Calculated properties

1. Ca2YAu2AgIn3(010) (space group Amm2), 13.5 Å thin film: AM05 (remark: doubtful: it includes the strain energy of another functional's geometry) surface energy 1.08 J/m²